Simulation summary

## Sn6Cu5Au [P-3m1]
SevenNet-0 (machine-learned potential) results
compression modulus: 77 GPa

## (110)-oriented NbHfTiC3 surface [I4mm], film thickness 4.5 Å
PBEsol results
electron work function: 3.45 eV

## Ta7WC4 [Pm], neutral C interstitial, 24-atom cell, from the pure elements
PET-OMat-S (machine-learned potential) results
defect formation energy: -0.27 eV

## scheelite-type WCaO4, Ba substituting for Ca (Ba_Ca), with 25% barium
EV93 results
calculated maximum gap around the Fermi energy: 4.620 eV
calculated energy gap between occupied and unoccupied states: 4.620 eV

## (11-20)-oriented Al2WTi3C2 surface [P3m1], film thickness 7.5 Å
r²SCAN results
electron work function: 3.43 eV

## Li2GeF6 [P4_2/mnm], Pt substituting for Li (Pt_Li), 1 in every 8 substituted
PBEsol results
total spin moment per cell: 1 μB
maximum site-projected spin moment: 0.677 μB

## OsRb2F2Cl4 [C2/m], neutral F monovacancy (V_F), simulation box of 36 atoms
r²SCAN+D3(BJ) results
total spin moment per cell: 7 μB
maximum site-projected spin moment: 1.123 μB

## (110)-oriented Al3Rh2Mn surface [P4/mmm], film thickness 8.3 Å
HSEsol results
calculated band gap: 0.00 eV

## (11-20)-oriented Al3CuIr2Ru2 surface [R-3m], film thickness 4.2 Å
PBEsol results
surface energy per unit area: 2.52 J m-2

## ordered In0.5Al0.5Sb [R3m], biaxial ε_∥ = -1% in (0001) ∥ {111}_cubic
PBEsol results
cell length a: 4.440 angstrom
c: 22.09 angstrom

## IrZr10Sb5 [C2], Sc substituting for Zr (Sc_Zr) (site 4 of 6), 1 in every 20 substituted
r²SCAN results
cell length a: 12.48 angstrom
lattice constant b: 11.15 angstrom
c: 5.611 angstrom
⟨d⟩ from the doped site to its 15 NNs: 3.314 angstrom
relative variation of the volume per atom: 0.090 %

## Rh2O3(II), (100) surface, film thickness 3.6 Å
CHGNet 0.3.0 (machine-learned potential) results
surface energy per unit area: 0.74 J m-2

## Al3InPd4La2 [C222], neutral Al monovacancy (V_Al) (5-fold site), simulation box of 30 atoms
r²SCAN results
average outward movement of the atoms coordinating the defect site: -0.465 angstrom
maximum host-atom displacement: 1.122 angstrom

## (010)-oriented Al2BAs3 surface [Imm2], film thickness 11.4 Å
PBEsol results
surface energy per unit area: 1.02 J m-2

## Mg4Zn4S7Se [Pm], neutral Zn vacancy (site 3 of 4), 32-atom cell
CAM-B3LYP results
remark: doubtful
calculated maximum gap around the Fermi energy: 3.176 eV

## Nb2AlScO8 [Cm], neutral Nb monovacancy (V_Nb) (5-fold site), simulation box of 36 atoms
PBEsol results
remark: doubtful: the cell isn't fully relaxed
calculated maximum gap around the Fermi energy: 2.111 eV
calculated energy gap between occupied and unoccupied states: 0.048 eV

## Ti2NbGe6, (001) film, about 14 Å thick ({0001} on the underlying hexagonal axes), with Mo for the outermost Ti
HSE06 results
electron work function: 4.55 eV

## Cu2ZnSnO4 [C2/m], neutral Zn-on-Sn antisite, 32-atom cell, from the pure elements
HSE06 results
remark: doubtful: it includes the strain energy of another functional's geometry
defect formation energy: 2.42 eV

## Cu2Li3Ni7 [Pmm2]
PBEsol results
calculated band gap: 0.00 eV

## (11-20)-oriented ordered ZnS0.5Te0.5 surface [R3m], film thickness 4.0 Å
SCAN results
remark: doubtful: it includes the strain energy of another functional's geometry
surface energy per unit area: 0.24 J m-2

## PtTe5 [P2/m], (100) surface, 20.4 Å film
rVV10 results
remark: doubtful: it includes the strain energy of another functional's geometry
surface energy per unit area: 0.42 J m-2

## TiZrAs2Te2 [Imm2], neutral As antisite on the Ti site (As_Ti), simulation box of 30 atoms
r²SCAN+SOC results
density of states within about 0.4 eV of the Fermi energy: 0.308 states/eV per atom

## Ga5InSb6 [P1], neutral Ga antisite on the Sb site (Ga_Sb) (site 3 of 6), pure-element reservoirs, 24-atom supercell
HSE06 results
remark: doubtful: it includes the strain energy of another functional's geometry
defect formation energy: 1.34 eV

## Ga3InB2As6 [Pm]
r²SCAN results
cell length a: 6.699 angstrom
lattice constant b: 3.857 angstrom
c: 9.583 angstrom

## BeTe [F-43m], Pt substituting for Be, 1 in 16
r²SCAN+rVV10 results
substitution energy: 2.24 eV

## Cu5Ti [F-43m]
PBEsol+DMFT results
maximum long-time d-shell magnetic moment in the paramagnetic phase: 0.239 μB
instantaneous d-shell moment (maximum over sites): 1.694 μB

## Mg2Y3Au3Zn [Amm2], (010) surface, 13.0 Å film
r²SCAN+SOC results
calculated band gap: 0.00 eV

## AlInTe2S [Cm]
PBEsol+D3(BJ) results
formation energy: -0.45 eV/atom

## (001)-oriented Al2GaInO6 surface [C2/c], film thickness 5.2 Å
HSE12s+SOC results
calculated minimum direct band gap: 3.376 eV

## PbTe [P6_3/mmc]
SevenNet-l3i5 (machine-learned potential) results
stiffness matrix element C44: 33.43 GPa
VRH Poisson's ratio: 0.286
longitudinal sound speed in the polycrystalline material: 2.833 km/s
shear sound speed (polycrystalline): 1.552 km/s
Debye temperature derived from elastic moduli: 156.8 K
observed: PbTe (Fm-3m): Poisson's ratio = 0.26, longitudinal speed of sound = 2910 m/s (300 K, ultrasonic pulse-echo); PbTe (NaCl type, Fm-3m): transverse speed of sound = 1600 m/s; PbTe (rock salt, Fm-3m): Debye temperature = 130 K (300 K)

## (110)-oriented Ir3Sc2Y surface [P4/mmm], film thickness 6.8 Å
MGGAC results
remark: doubtful
density of states within about 0.2 eV of the Fermi energy: 0.533 states/eV per atom

## PbSrTe2 [P-31m]
SevenNet-l3i5 (machine-learned potential) results
formation energy: -1.05 eV/atom